First-principles data

Compound	Space group	System	Method	Remark	Result
Rh8Ru	I4/mmm, no. 139	(100) facet, thickness t = 8.0 Å	DFT (r2SCAN)	-	mean NN distance 2.567 Å; film thickness measured between the outermost atomic centers 6.484 Å; smallest interatomic separation 2.527 Å
gadolinia	-	(11-20)-oriented film, approximately 7 Å thick, with Ga on the outermost Gd sites	DFT (PBEsol)	-	mean NN distance 1.919 Å; thickness between the outermost atoms 5.569 Å; distance from a substituent to the closest unsubstituted atom of the slab 1.815 Å
ZrHf3N3	R3m, no. 160	(11-20) facet, thickness t = 8.0 Å	DFT (r2SCAN)	-	mean NN distance 2.135 Å; film thickness measured between the outermost atomic centers 6.418 Å; smallest interatomic separation 2.021 Å
Sn2AuSb	R-3m, no. 166	(11-20) facet, thickness t = 6.3 Å	DFT (r2SCAN)	-	mean NN distance 2.807 Å; film thickness measured between the outermost atomic centers 4.414 Å; smallest interatomic separation 2.714 Å
AlP3	-	(10-11) film, about 10 Å thick, with Ge for the outermost Al	DFT (PBEsol)	-	mean NN distance 2.286 Å; thickness between the outermost atoms 7.644 Å; distance from a substituent to the closest unsubstituted atom of the slab 2.438 Å
thallium gallium diselenide	I4/mcm, no. 140	(100) facet, thickness t = 15.9 Å	DFT (r2SCAN)	-	mean NN distance 2.633 Å; film thickness measured between the outermost atomic centers 14.74 Å; smallest interatomic separation 2.411 Å
Ac2CsF7	Cmmm, no. 65	(100) facet, thickness t = 7.8 Å	hybrid DFT (HSE06)	-	mean NN distance 2.467 Å; film thickness measured between the outermost atomic centers 6.825 Å; smallest interatomic separation 2.325 Å
WMn2Si	Fm-3m	(110) surface, 10.1 Å film	DFT (PBEsol)	-	mean NN distance 2.453 Å; film thickness measured between the outermost atomic centers 8.278 Å; smallest interatomic separation 2.418 Å
Sn2GaNb5	C2/c, no. 15	(100) facet, thickness t = 10.6 Å	DFT (r2SCAN)	-	mean NN distance 2.698 Å; film thickness measured between the outermost atomic centers 9.162 Å; smallest interatomic separation 2.577 Å
Al5NiRu4	P4/mmm, no. 123	(110) facet, thickness t = 8.4 Å	DFT (r2SCAN)	-	mean NN distance 2.529 Å; film thickness measured between the outermost atomic centers 6.337 Å; smallest interatomic separation 2.412 Å
V10Mo	C2/m	(100) surface, 10.6 Å film	DFT (r2SCAN)	-	mean NN distance 2.438 Å; film thickness measured between the outermost atomic centers 9.720 Å; smallest interatomic separation 2.267 Å
AgAu2RhMg4	R-3m, no. 166	(11-20) facet, thickness t = 6.8 Å	DFT (r2SCAN)	-	mean NN distance 2.697 Å; film thickness measured between the outermost atomic centers 4.875 Å; smallest interatomic separation 2.604 Å
Nb6CN2	-	(10-10)-oriented film, slab thickness of about 9 Å, indexed in the ordered cell, Nb atoms nearest the surface replaced with Ti	DFT (PBEsol)	-	mean NN distance 2.071 Å; thickness between the outermost atoms 7.548 Å; distance from a substituent to the closest unsubstituted atom of the slab 1.942 Å
Nb4Ta2CN5	C2/m, no. 12	(100) facet, thickness t = 11.3 Å	DFT (r2SCAN)	-	mean NN distance 2.144 Å; film thickness measured between the outermost atomic centers 9.720 Å; smallest interatomic separation 2.035 Å
CuYMgP2	P3m1, no. 156	(11-20) facet, thickness t = 16.0 Å	hybrid DFT (HSE06)	-	mean NN distance 2.507 Å; film thickness measured between the outermost atomic centers 14.27 Å; smallest interatomic separation 2.348 Å
Mg2Y6C	C2/m	(001) surface, 11.4 Å film	DFT (PBEsol)	-	mean NN distance 2.614 Å; film thickness measured between the outermost atomic centers 8.576 Å; smallest interatomic separation 2.383 Å
AlAg3	C2/m, no. 12	(100) facet, thickness t = 10.0 Å	DFT (r2SCAN)	-	mean NN distance 2.781 Å; film thickness measured between the outermost atomic centers 8.120 Å; smallest interatomic separation 2.753 Å
WMgCa2N4	Pmn2_1, no. 31	(010) facet, thickness t = 12.8 Å	hybrid DFT (HSE06)	-	mean NN distance 1.983 Å; film thickness measured between the outermost atomic centers 10.34 Å; smallest interatomic separation 1.825 Å
PdPtCo3	R3m, no. 160	(11-20) facet, thickness t = 9.2 Å	DFT (PBEsol)	-	mean NN distance 2.433 Å; film thickness measured between the outermost atomic centers 8.009 Å; smallest interatomic separation 2.284 Å
SnZr2	Pnma, no. 62	(100) facet, thickness t = 8.9 Å	DFT (r2SCAN)	-	mean NN distance 2.966 Å; film thickness measured between the outermost atomic centers 7.388 Å; smallest interatomic separation 2.929 Å
Ga2CuAsTe2	I-4m2, no. 119	(100) facet, thickness t = 8.3 Å	DFT (r2SCAN)	-	mean NN distance 2.495 Å; film thickness measured between the outermost atomic centers 6.916 Å; smallest interatomic separation 2.375 Å
Co4LaB4	P4_2/n, no. 86	(001) facet, thickness t = 7.5 Å	DFT (r2SCAN)	-	mean NN distance 1.977 Å; film thickness measured between the outermost atomic centers 7.075 Å; smallest interatomic separation 1.762 Å
cadmium germanium nitride	I-42d, no. 122	(110) facet, thickness t = 3.5 Å	hybrid DFT (HSE06)	-	mean NN distance 1.839 Å; film thickness measured between the outermost atomic centers 2.298 Å; smallest interatomic separation 1.733 Å
TiCu2Al4	R3m	(11-20) surface, 7.0 Å film	DFT (r2SCAN)	-	mean NN distance 2.586 Å; film thickness measured between the outermost atomic centers 5.697 Å; smallest interatomic separation 2.399 Å
TiZr5C6	C2/m, no. 12	(100) facet, thickness t = 13.8 Å	DFT (r2SCAN)	-	mean NN distance 2.259 Å; film thickness measured between the outermost atomic centers 11.59 Å; smallest interatomic separation 2.210 Å
Ba2Ir2BGe2	C2/m	(010) surface, 10.7 Å film	DFT (r2SCAN)	-	mean NN distance 2.401 Å; film thickness measured between the outermost atomic centers 9.007 Å; smallest interatomic separation 1.930 Å
SiBiTe3	R-3	sheet, 2 layers	HSE06+D3	-	mean NN distance 2.599 Å; thickness between the outermost atoms 11.32 Å; average layer-to-layer distance 7.359 Å
manganese aluminum germanide	Pnma, no. 62	(100) facet, thickness t = 6.2 Å	DFT (r2SCAN)	doubtful: a missing or small moment may come from starting with too little spin, or none	mean NN distance 2.451 Å; film thickness measured between the outermost atomic centers 4.748 Å; smallest interatomic separation 2.396 Å
Nb3As2P	Imm2, no. 44	(010) facet, thickness t = 15.2 Å	DFT (r2SCAN)	-	mean NN distance 2.542 Å; film thickness measured between the outermost atomic centers 13.90 Å; smallest interatomic separation 2.408 Å
MgSr8Ba2	C2/m, no. 12	(001) facet, thickness t = 8.7 Å	DFT (r2SCAN)	-	mean NN distance 3.904 Å; film thickness measured between the outermost atomic centers 7.388 Å; smallest interatomic separation 3.719 Å
ordered GeS0.25Se0.75	Cmc2_1, no. 36	nanosheet, layer count 1	rev-vdW-DF2	-	mean NN distance 2.492 Å; thickness between the outermost atoms 2.539 Å; unit-cell edge length a 7.798 Å; cell length b 8.552 Å
Ga5CoIr6	Immm, no. 71	(001) facet, thickness t = 6.4 Å	DFT (PBEsol)	-	mean NN distance 2.538 Å; film thickness measured between the outermost atomic centers 4.724 Å; smallest interatomic separation 2.474 Å